DFT results

Q: What does PBE+D3(BJ) give for a Zn atom occupying a Ga lattice site (site 4 of 4) in ordered GaTe0.5Se0.5 (P3m1, #156) (on 1 of 16 sublattice sites) (remark: doubtful)?
A: The total magnetization of the cell is 0.171 μ_B and the largest on-site spin moment is 0.023 μ_B.

Task: estimate the r2SCAN+D3(BJ)-ATM result for a N atom occupying an O lattice site in Hf2ThO6 (P-31m, #162) (16.7% N substitution).
Answer: total magnetization of the cell 1 μ_B and largest on-site spin moment 0.659 μ_B

Q: What does r2SCAN+rVV10 give for a neutral Cl monovacancy in hexagonal lanthanum(III) chloride (P63/m, #176) (24-atom simulation cell)?
A: The total magnetization of the cell is 1 μ_B and the largest on-site spin moment is 0.128 μ_B.

Q: What does PBE give for Sn substituting for As (site 1 of 3) in In2Ga2PAs3 (R3m) (1 in 12) (remark: doubtful: the moment doesn't fit the electron count, so bands are partly filled on this k-mesh)?
A: The total magnetization of the cell is 0.669 μ_B and the largest on-site spin moment is 0.142 μ_B.

Task: estimate the vdW-DF2 result for a neutral In vacancy (site 4 of 4) in In4AsPO10 (P1) (32-atom cell) (remark: doubtful: the moment doesn't fit the electron count, so bands are partly filled on this k-mesh).
Answer: total magnetization of the cell 0.771 μ_B and largest on-site spin moment 0.203 μ_B

Q: What does PBEsol give for a Co atom occupying a B lattice site in γ-lithium metaborate (on 1 of 8 sublattice sites)?
A: The total magnetization of the cell is 4 μ_B and the largest on-site spin moment is 2.771 μ_B.

Task: estimate the vdW-DF-cx result for an Au atom occupying a Cu lattice site in tolbachite (cupric chloride) (C2/m, #12) (25% Au substitution) (remark: doubtful).
Answer: total magnetization of the cell 0.046 μ_B

Task: estimate the mBJ result for a Zn atom occupying a Sc lattice site (site 1 of 2) in SnCaSc2O6 (R3, #146) (on 1 of 8 sublattice sites).
Answer: total magnetization of the cell 1 μ_B and largest on-site spin moment 0.195 μ_B

Task: estimate the r²SCAN result for a neutral Si vacancy (site 2 of 6) in Si6Ge5Sn (P3m1) (36-atom cell) (remark: doubtful).
Answer: total magnetization of the cell 0.223 μ_B and largest on-site spin moment 0.049 μ_B

Q: What does SCAN give for a neutral O monovacancy (next to 1 Mo) in ordered W0.5Mo0.5O3 (P4mm, #99) (32-atom simulation cell) (remark: doubtful)?
A: The total magnetization of the cell is 0.444 μ_B and the largest on-site spin moment is 0.186 μ_B.

Q: What does mBJ give for P substituting for S (site 2 of 2) in Cd8S4Te3Se (P3m1) (25% P) (remark: doubtful)?
A: The total magnetization of the cell is 0.405 μ_B and the largest on-site spin moment is 0.067 μ_B.

Task: estimate the PBEsol result for Ag substituting for Zn in MgZnGe2O6 (R3) (1 in 4).
Answer: total magnetization of the cell 1 μ_B and largest on-site spin moment 0.407 μ_B

Task: estimate the BLYP result for a neutral Zn monovacancy (site 1 of 3) in ordered Mg0.25Zn0.75O (P3m1, #156) (32-atom simulation cell) (remark: doubtful: the moment doesn't fit the electron count, so bands are partly filled on this k-mesh).
Answer: total magnetization of the cell 1.749 μ_B and largest on-site spin moment 0.348 μ_B

Task: estimate the PBEsol result for a neutral Al monovacancy (site 4 of 4) in Al4GaInP4As2 (C2, #5) (48-atom simulation cell) (remark: doubtful).
Answer: total magnetization of the cell 0.238 μ_B and largest on-site spin moment 0.022 μ_B

Q: What does PBE give for a neutral Al monovacancy in aluminum antimonide (P3m1, #156) (+1% biaxial strain in the (0001) plane, 36-atom supercell) (remark: doubtful)?
A: The total magnetization of the cell is 0.241 μ_B and the largest on-site spin moment is 0.032 μ_B.

Task: estimate the r²SCAN result for a Fe atom occupying a Co lattice site in rutile-type cobalt difluoride (doped at 1 in 8, biaxially strained by -1.6% in the (001) plane).
Answer: total magnetization of the cell 25 μ_B and largest on-site spin moment 3.409 μ_B